First-principles data

a-SiO2 terminated by OH at an areal density of 4.1 nm⁻², band of the antisymmetric C-H stretch of CH3 bonded to N (the 3rd highest in wavenumber of 3 such; one mode per cell) at the reacting site before the step O-H* + (O)2Hf(NEtMe)2* → (O)3Hf(NEtMe)* + HNEtMe (earlier: Hf(NEtMe)4 binds at O-H and loses NEtMe as HNEtMe, then the grafted group loses NEtMe as HNEtMe to another O-H), cell area 1.5 nm² | GGA-PBEsol (remark: one small patch, and a learned potential made the glass) | mean length of the bonds involved in the stretch: 1.111 Å